GaMoF$_4$ in I4$_1$md by r²SCAN+U → crystal density 4.13 g/cm3, E$_{hull}$ (compound itself excluded from the hull) 254 meV/atom
Li$_2$Co$_2$(PO$_4$)(P$_2$O$_7$) in P1 by r²SCAN+U → formation energy from the elements -2.22 eV per atom
Ca$_3$PbHgO$_6$ in R-3c by HSE06 → calculated minimum direct band gap 2.60 eV
Mg$_2$ScCr$_3$O$_8$ in C2 by r²SCAN+U → magnetic moment per atom 0.00 Bohr magnetons per atom
RbAlGe$_2$O$_6$ in P-31m by HSE06 → calculated electronic band gap 5.98 eV
CsLiCd$_3$O$_4$ in Cm, gap: HSE06, wavelength: 450, thickness: 500 by r²SCAN with independent particles and HSE06's gap → spread of the absorption onset energy E$_{onset}$ between polarisations 0.31 eV, α at λ = 450 nm 8.10 per μm, photovoltaic efficiency limit for an absorber thickness of 500 nm 23.6 %, IPA optical dielectric constant 4.26
Rb$_2$Tl$_2$In in P1 by r²SCAN+rVV10 → crystal density 6.08 g/cm3, cohesive energy (E$_{coh}$) 1.98 eV per atom
PdCl$_2$ in P2$_1$/c by PBE → crystal density 3.44 g/cm3, E$_{hull}$ (compound itself excluded from the hull) 8 meV/atom, cohesive energy (E$_{coh}$) 2.72 eV per atom [observed: PdCl2 (phase not stated): density = 4 g/cm³ (291 K), cohesive energy = 2.83 eV per atom (heats of formation)]
SnReCl$_8$ in P2 by r²SCAN+rVV10 → crystal density 3.83 g/cm3, cohesive energy (E$_{coh}$) 3.24 eV per atom
RbNaB2O4 in P21/m by r²SCAN+rVV10 → magnetic moment per atom 0.00 Bohr magnetons per atom
NaTl$_2$YCl$_6$ in R-3 by G0W0 with spin-orbit coupling → calculated electronic band gap 6.43 eV
CaLa$_4$ON$_4$ in Imm2 by HSE06 → calculated electronic band gap 1.54 eV